Simulation summary

* CaRh$_2$Ge$_2$ (space group I4/mmm): hybrid DFT (HSE06) calculated energy band gap 0.00 eV
* TlSrTeI (space group R3m): r2SCAN+rVV10 calculated energy band gap 2.64 eV
* LiCuMnO$_4$ (space group Imma): r2SCAN+U calculated energy band gap 0.74 eV
* NiPd$_9$Pt$_2$ (space group P4/mmm): hybrid DFT (HSE06) calculated energy band gap 0.00 eV